DFT results

1. VN (P63/mmc, #194): DFT-PBE calculated density 6.194 g cm⁻³, average nearest-neighbor distance 2.070 Å, lattice parameter a 2.754 Å, lattice parameter c 5.303 Å, closest interatomic contact involving vanadium 2.070 Å; vs experiment: VN (rocksalt, Fm-3m): density = 6.04 g/cm³ (X-ray density)
2. ZrReS2Se2 (P-6m2, #187): rev-vdW-DF2 calculated density 6.498 g cm⁻³, average nearest-neighbor distance 2.551 Å, lattice parameter a 3.451 Å, lattice parameter c 12.38 Å, average of the 6 shortest interatomic distances from the Zr site 2.660 Å
3. IrSi (P213): DFT-PBE calculated density 13.48 g cm⁻³, average nearest-neighbor distance 2.486 Å, lattice parameter a 4.770 Å, average of the 13 shortest interatomic distances from the Ir site 2.748 Å; vs experiment: IrSi (Pnma): density = 13.065 g/cm³ (X-ray)
4. CdMg3S4 (P4mm, #99): rev-vdW-DF2 calculated density 2.483 g cm⁻³, average nearest-neighbor distance 2.496 Å, lattice parameter a 7.017 Å, lattice parameter c 4.259 Å, average of the 4 shortest interatomic distances from the Mg site 2.488 Å
5. Y2Sc2AlN5 (Cm, #8): DFT-PBEsol calculated density 5.006 g cm⁻³, average nearest-neighbor distance 2.149 Å, lattice parameter a 10.12 Å, b-axis length 4.618 Å, lattice parameter c 7.166 Å, ∠(a, c) of the conventional cell 133.7 deg
6. SnPbSTe (R3m): DFT-PBEsol calculated density 6.434 g cm⁻³, average nearest-neighbor distance 2.782 Å, lattice parameter a 5.192 Å, lattice parameter c 16.11 Å, average of the 4 shortest interatomic distances from the Sn site 2.891 Å
7. γ′-Ni3Al, +1.6% uniaxial strain along [001]: DFT-PBEsol calculated density 7.709 g cm⁻³, average nearest-neighbor distance 2.473 Å, shortest Al–neighbor distance in the first coordination shell 2.473 Å, maximum first-shell Al–neighbour separation r_max 2.501 Å, average lateral strain -0.602 %; vs experiment: unstrained Ni3Al (Pm-3m): density = 7.5 g/cm³
8. Sr2RuO4 (Fmmm, #69): DFT-r2SCAN calculated density 5.926 g cm⁻³, average nearest-neighbor distance 2.119 Å, lattice parameter a 5.453 Å, b-axis length 5.454 Å, lattice parameter c 12.82 Å, average of the 6 shortest interatomic distances from the Ru site 1.979 Å; vs experiment: Sr2RuO4 (K2NiF4 type, I4/mmm): density = 5.911 g/cm³